Computed values

| Formula | System | Theory | Remark | IAO partial charge on Si in the ground state [e] |
|---|---|---|---|---|
| SiO2 on Si(111) | Si atom (bonded to 1 H at 1.52 Å, 1 O at 1.69 Å and 3 Si at 2.36 to 2.49 Å; bonded to the added H; 0.4 Å into the Si from the interface) at interstitial H (charge -1; 0.6 Å into the amorphous SiO2 from the interface) in a stack | HSE06 | one small model of the interface; a lower structure may be missing | 0.57 |